At the r2SCAN+rVV10 level, antifluorite Mg₂C shows a B0 of 100 GPa. As measured, Mg2C (Fm-3m) has a bulk modulus of 87 GPa (cubic).
At the DFT-PBE level, LiLa (P6̄m2) shows an average volume per atom of 30.4 A^3/atom.
At the r2SCAN+rVV10 level, GdNiZnGa₃ (Pmma) shows a ΔHf of -0.52 eV per atom.
At the DFT-r2SCAN level, W₃MoTcN₃ (P3m1) shows a ΔHf of -0.33 eV per atom.